Computed values

Within HSE06 ΔSCF on r2SCAN+rVV10 geometries, a surface Si atom (bonded to 3 Si, and to N of the adsorbate; 1.4 Å below the adsorbate-free surface's top heavy atom; one of 2 alike) beside reacted Zr(NMe2)4 (split into C4H12F2N2Zr (with F2 from the slab, with no bond to the surface) and 2 × C2H6N (on Si)) on Si(100)-(2×1) with two F atoms per dimer, one at each end (at a coverage of 0.85/nm²) (remark: its lab check passed, but had no case like this; other products may be lower) is found to have a core-level Si 2p3/2 binding energy (from the vacuum level of the adsorbate-free surface, calibrated to one measured line) of 106.29 eV and a core-level Si 2p3/2 binding-energy shift (relative to the substrate's own line) of 0.57 eV. gaseous Fe(C18H26Si) (C18H26Si has SMILES CC1(C)C=C[C-]([Si](C)(C)[C-]2C=CC(C)(C)C=C2)C=C1) (from the crystal with space group P21/c, 4 formula units per primitive cell) was studied in rev-vdW-DF2, where its dipole moment equals 0.96 D and its mean Fe-C bond length equals 2.065 Å. Within HSE06 on r2SCAN geometries, a Ga atom (neighbours O at 1.83, 1.85 and 1.87 Å; H at 1.61 Å; nearest metal Ga at 3.09 Å; 1.61 Å from the defect) at an O vacancy holding one H (charge 0; as H on metal; the missing O was bonded to 3 Ga; nearest metals Ga at 2.0 Å, Ga at 2.0 Å, Ga at 2.1 Å, Ga at 3.2 Å and Ga at 3.4 Å) in a-GaZnO (Ga:Zn = 5:1) (remark: a learned potential made the glass; it may ionize in a larger cell; this form is never the stable one in HSE06) is found to have a net s spin on the atom (in its PAW sphere) of 0.012 electrons, a net p spin on the atom (in its PAW sphere) of 0.012 electrons and a net d spin on the atom (in its PAW sphere) of 0.003 electrons. A Mo atom (bonded to 4 N, and to 2 Mo of the surface) of intact adsorbed Mo(NtBu)2(NMe2)2 on bare Mo(110) (coverage 0.65 per nm²) was studied in r2SCAN ΔSCF on r2SCAN+rVV10 geometries (remark: not checked against measurements; at best metastable, as a reacted form is lower; less sure for a transition metal in a compound), where its core-level Mo 3d5/2 binding-energy shift (relative to Mo bonded to 4 N in gaseous Mo(NtBu)2(NMe2)2, after adding the adsorbate-free surface's work function) equals -2.27 eV, its initial-state part of the Mo 3d5/2 shift (relative to Mo bonded to 4 N in gaseous Mo(NtBu)2(NMe2)2, after adding the adsorbate-free surface's work function) equals 0.65 eV and its final-state (screening) part of the Mo 3d5/2 shift (relative to Mo bonded to 4 N in gaseous Mo(NtBu)2(NMe2)2, after adding the adsorbate-free surface's work function) equals -2.92 eV. Within optB86b-vdW on r2SCAN geometries, an Ir_{Al} center in AuAl₂ (space group Fm-3m) (element-rich limits at μi = μi(pure element) or where a vacancy formation energy reaches zero, other compounds neglected) (remark: not checked against measurements) is found to have a solution energy (Au-rich, Ir from bulk Ir) of 0.95 eV and a solution energy (Al-rich, Ir from bulk Ir) of 1.61 eV. Ti on Hf's site next to a vacancy of O in monoclinic HfO2 (space group P21/c) (on the O site with 3 Hf neighbours at a mean 2.08 Å, net spin 0 μB at charge +2 and 1 μB at charge +1) was studied in DD-r2SCAN (remark: such barriers missed their lab check, and real ones can be far lower), where its Marcus capture barrier (electron capture at charge +2) equals 1.01 eV. a gallium vacancy near the interface of SiO₂ with the two polar faces of GaN (5.9 Å inside GaN from its Ga-polar (0001) interface with SiO₂ (interface 1), bonded to 4 N) was studied in DFT-r2SCAN (remark: one site in one model; a broken-symmetry spin state; the same calculation in HSE06 missed its lab check), where its effective correlation energy U (charge 0) equals 0.80 eV. Al on Zr's site next to W on Hf's site in HfZrO4 (space group Pc) (polar orthorhombic phase, Hf and Zr in alternate (001) planes, charge -2, spin 3/2, about C1 symmetry, nucleus: Hf with 7 O at 2.05 to 2.23 Å, 3.44 Å from the atom with the most spin) was studied in DFT-HSE06 (remark: hardly checked against measurements for such a metal; the isotropic part lacks core polarization), where its principal ¹⁷⁷Hf hyperfine value (smallest in size) equals 5.07 MHz, its principal ¹⁷⁷Hf hyperfine value (middle in size) equals 5.35 MHz and its principal ¹⁷⁷Hf hyperfine value (largest in size) equals 5.91 MHz. an isolated Pt adatom on Ta(100) was studied in transition-state theory on RPBE with r2SCAN+rVV10's prefactor (remark: the same calculation in r2SCAN+rVV10 missed its lab check on barriers), where its rate per path of hopping in the easiest direction (25 °C) equals 3.2e-08 s⁻¹, its rate per path of hopping in the easiest direction (100 °C) equals 0.00030 s⁻¹, its rate per path of hopping in the easiest direction (250 °C) equals 10 s⁻¹ and its rate per path of hopping in the easiest direction (400 °C) equals 3400 s⁻¹. magnesium and zirconium co-doped AlN, hexagonal BN-like polymorph with planarity enforced, 16.7% and 16.7% of cation sites respectively (wz (0001) in-plane lattice, ε∥ = -1%, 1 SQS, Al₃₂Mg₈Zr₈N₄₈) was studied in HSE06 on r2SCAN+rVV10 geometries (remark: not checked against measurements), where its highest filled level relative to the wurtzite film's (aligned at the anions) equals 0.89 eV and its lowest empty level relative to the wurtzite film's (aligned at the anions) equals -0.64 eV. InP (space group P6₃mc) (B4 structure, fully relaxed (pure) shear in the (0001)[2-1-10] system) was studied in DFT-r2SCAN, where its strain energy (at 21% shear strain) equals 92.8 meV/atom, its strain energy (at 24.5% shear strain) equals 122.6 meV/atom, its strain energy (at 28% shear strain) equals 154.7 meV/atom, its strain energy (at 31.5% shear strain) equals 188.0 meV/atom, its strain energy (at 33.2% shear strain) equals 204.5 meV/atom and its strain energy (at 35% shear strain) equals 220.6 meV/atom. gaseous AlCl2(iPr-amd) (name: dichloro(N,N'-diisopropylacetamidinato)aluminium) was studied in binary-encounter-Bethe (BEB) theory on Hartree-Fock orbitals with an ωB97M-V threshold (remark: not checked against measurements), where its electron energy at the peak of the ionization cross section equals 76 eV. Cu(CF3C(O)CC(CF3)O)(cod) adsorbed on Al/Cu-terminated θ-CuAl2(101) (cod: 1,5-cyclooctadiene) was studied in optB88-vdW//rev-vdW-DF2 (remark: the same calculation in rev-vdW-DF2 missed its lab check; some starts fell apart, so it may be short-lived), where its formation energy (against Cu(s), CH4(g), H2O(g), HF(g) and H2(g)) equals 15.88 eV. Within HSE06 on r2SCAN geometries, a Zn atom (bonded to 4 O; 2.67 Å from the defect) at interstitial H (charge -1; as a hydroxyl; nearest metals Ga at 2.5 Å, Zn at 2.6 Å, Ga at 2.7 Å, Zn at 2.7 Å and Zn at 2.7 Å) in a-GaZnO (Ga:Zn = 1:2) (remark: such values missed their lab check; a learned potential made the glass; metals trap two of the electrons, and in HSE06 such forms are almost never as stable as charge +1) is found to have a quadrupole coupling C_Q of ⁶⁷Zn of 26.7 MHz. A random distribution of Ge on the Ru sublattice of Ru (space group P6₃/mmc) (concentration of 3.1 per 100 host sites) was studied in DFT-PBEsol, where its shortest distance from Ge to the nearest Ge equals 2.78 Å, its shortest distance from Ge to the nearest Ru equals 2.58 Å and its shortest distance from Ru to the nearest Ru equals 2.58 Å. Within DFT-PBEsol, brittle cleavage along a (0001) sheet of Cr solutes occupying Co lattice sites in Co (space group P6₃/mmc) (4.78 Cr atoms/nm² (1 per 4 primitive surface cells), charge-neutral supercell, cleaved between atomic layers 1.98 Å apart) is found to have a rigid separation energy (at a rigid opening of 0.25 Å) of 0.433 J/m², a rigid separation energy (at a rigid opening of 0.45 Å) of 1.100 J/m², a rigid separation energy (at a rigid opening of 0.55 Å) of 1.467 J/m², a rigid separation energy (at a rigid opening of 0.65 Å) of 1.833 J/m², a rigid separation energy (at a rigid opening of 0.9 Å) of 2.685 J/m² and a rigid separation energy (at a rigid opening of 1.4 Å) of 3.956 J/m².